Calculations on W (space group Im3̄m, cubic) ((100) biaxial tension, equal in-plane strains, zero out-of-plane normal stress) with DFT-PBEsol yield an in-plane Cauchy stress (σ1 + σ2)/2 under 0.8% biaxial strain of 4.71 GPa, an in-plane Cauchy stress (σ1 + σ2)/2 under 2% biaxial strain of 11.2 GPa, an in-plane Cauchy stress (σ1 + σ2)/2 under 4% biaxial strain of 20.7 GPa, an in-plane Cauchy stress (σ1 + σ2)/2 under 6% biaxial strain of 28.3 GPa, an in-plane Cauchy stress (σ1 + σ2)/2 under 8% biaxial strain of 33.3 GPa and an in-plane Cauchy stress (σ1 + σ2)/2 under 8.6% biaxial strain of 33.9 GPa.